Computed values

1. gaseous Al(nPr)Cl2: PBE0-D3(BJ) molecular dipole moment 2.47 D, E_HOMO -8.25 eV, calculated HOMO/LUMO gap, ΔEH-L 7.38 eV, zero-point vibrational energy 253.5 kJ/mol, S⦵(298 K) 398 J/(mol K), harmonic vibrational frequency of the most intense IR band 580 cm⁻¹
2. gaseous VF, name: vanadium monofluoride: ωB97M-V without VV10//ωB97X-D3(BJ) electric dipole moment 3.41 D
3. gaseous W(O)H4: PBE0-D3(BJ) molecular dipole moment 1.77 D, E_HOMO -8.43 eV, calculated HOMO/LUMO gap, ΔEH-L 5.17 eV, zero-point vibrational energy 84.7 kJ/mol, S⦵(298 K) 281 J/(mol K), harmonic vibrational frequency of the most intense IR band 1884 cm⁻¹
4. gaseous Mn(allyl)2, name: bis(allyl)manganese: ωB97M-V without VV10//ωB97X-D3(BJ) (remark: a ground state's spin is unsure) electric dipole moment 1.00 D
5. gaseous Ti(SiF3)F3: ωB97X-D3(BJ) electric dipole moment 1.82 D
6. gaseous MoO(HCOO)F3: ωB97X-D3(BJ) electric dipole moment 2.02 D
7. gaseous Hf(NMe2)4(NCMe), NCMe: acetonitrile: PBE0-D3(BJ) molecular dipole moment 6.90 D, E_HOMO -5.02 eV, calculated HOMO/LUMO gap, ΔEH-L 4.31 eV, zero-point vibrational energy 973.7 kJ/mol, S⦵(298 K) 727 J/(mol K), harmonic vibrational frequency of the most intense IR band 2939 cm⁻¹
8. gaseous MoO(OSi(OH)(OSiH3)2)(OH)Br2: ωB97X-D3(BJ) electric dipole moment 2.87 D
9. single gas-phase pair of neutral H and Li atoms, lowest state found, positive when the dipole vector (− to +) points toward Li: scalar-relativistic r2SCAN μ(R = 0.05 Å) 0.01 D, μ(R = 0.07 Å) 0.03 D, μ(R = 0.1 Å) 0.06 D, μ(R = 0.125 Å) 0.11 D, μ(R = 0.15 Å) 0.15 D, μ(R = 0.2 Å) 0.23 D
10. gaseous RhO(OH)2, name: dihydroxooxorhodium: ωB97M-V without VV10//ωB97X-D3(BJ) electric dipole moment 2.57 D
11. single gas-phase pair of neutral Cu and La atoms, lowest state found, positive when the dipole vector (− to +) points toward La: scalar-relativistic r2SCAN μ(R = 2.2 Å) 3.51 D
12. gaseous Rh(CH2CHCH2)2I: ωB97X-D3(BJ) electric dipole moment 6.06 D
13. gaseous Ni(cyclo[C(CHCH3)CHCHCHCH])(EtCp): ωB97X-D3(BJ) electric dipole moment 0.95 D
14. gaseous P2H4, name: diphosphane: ωB97M-V without VV10//ωB97X-D3(BJ) electric dipole moment 0.90 D, isotropic static electronic polarizability 8.59 Å³
15. gaseous Rh(NMe2)2, name: bis(dimethylamido)rhodium: ωB97M-V without VV10//ωB97X-D3(BJ) electric dipole moment 1.06 D
16. gaseous Sn(allyl)2: PBE0-D3(BJ) molecular dipole moment 0.69 D, E_HOMO -5.84 eV, calculated HOMO/LUMO gap, ΔEH-L 5.13 eV, zero-point vibrational energy 366.2 kJ/mol, S⦵(298 K) 401 J/(mol K), harmonic vibrational frequency of the most intense IR band 1689 cm⁻¹
17. gaseous W(OMe)5: PBE0-D3(BJ) molecular dipole moment 1.21 D, E_HOMO -4.72 eV, calculated HOMO/LUMO gap, ΔEH-L 3.36 eV, zero-point vibrational energy 550.2 kJ/mol, S⦵(298 K) 581 J/(mol K), harmonic vibrational frequency of the most intense IR band 1103 cm⁻¹
18. an isolated pair of neutral He and Ni atoms, lowest electronic state found, positive if the Ni end is positive: scalar-relativistic r2SCAN μ(R = 1.2 Å) 0.38 D, μ(R = 1.3 Å) -0.45 D, μ(R = 1.4 Å) -0.94 D, μ(R = 1.5 Å) -2.04 D, μ(R = 1.6 Å) -1.91 D, μ(R = 1.8 Å) -1.61 D
19. gaseous Rh(C5H4NO2)(CO)2 (C5H4NO2 has SMILES O=c1ccccn1[O-]), from the crystal with space group P21/c, 4 formula units per primitive cell: rev-vdW-DF2 electric dipole moment 5.55 D, average rhodium–carbon bond length 1.835 Å, average rhodium–oxygen bond length 2.036 Å
20. gaseous SiBr4, from the crystal with space group Pa-3, 8 formula units per primitive cell: rev-vdW-DF2 electric dipole moment 0.00 D, harmonic frequency of the softest vibrational mode 81 cm⁻¹, average silicon–bromine bond length 2.211 Å
21. gaseous V(NMe2)3, name: tris(dimethylamido)vanadium: ωB97M-V without VV10//ωB97X-D3(BJ) electric dipole moment 0.69 D
22. gaseous SiH(OH), name: hydrido(hydroxo)silicon: ωB97M-V without VV10//ωB97X-D3(BJ) electric dipole moment 1.23 D
23. gaseous [LuBr3]2: PBE0-D3(BJ) molecular dipole moment 0.02 D, E_HOMO -8.57 eV, calculated HOMO/LUMO gap, ΔEH-L 5.74 eV, zero-point vibrational energy 12.2 kJ/mol, S⦵(298 K) 569 J/(mol K), harmonic vibrational frequency of the most intense IR band 253 cm⁻¹
24. gaseous WCl5(NHtBu): PBE0-D3(BJ) molecular dipole moment 5.35 D, E_HOMO -8.05 eV, calculated HOMO/LUMO gap, ΔEH-L 3.47 eV, zero-point vibrational energy 380.9 kJ/mol, S⦵(298 K) 548 J/(mol K), harmonic vibrational frequency of the most intense IR band 359 cm⁻¹